The (1-10) surface of Na14Cd3Sb4O20 [P1] was studied in DFT-r2SCAN, where its surface energy per unit area equals 0.70 J/m². triclinic Ca43Sc6Al17 [P1] was studied in DFT-r2SCAN, where its maximum local magnetic moment equals 0.45 Bohr magnetons, its magnetization equals 0.00 T, its unsigned degree of spin polarisation at EF equals 0.00 % and its energy of the lowest non-ferromagnetic order relative to the ferromagnetic state equals -10 meV per magnetic atom. Within DFT-r2SCAN, orthorhombic TlSc3O5 [Cmcm] is found to have a mass per unit volume of 5.26 g/cm^3, an energy relative to competing phases of 125 meV atom⁻¹ and a cohesive energy of the solid of 6.35 eV per atom. hexagonal LaNb3O6 [P6322] was studied in DFT-r2SCAN, where its mass per unit volume equals 6.25 g/cm^3, its energy relative to competing phases equals -45 meV atom⁻¹ and its cohesive energy of the solid equals 7.01 eV per atom.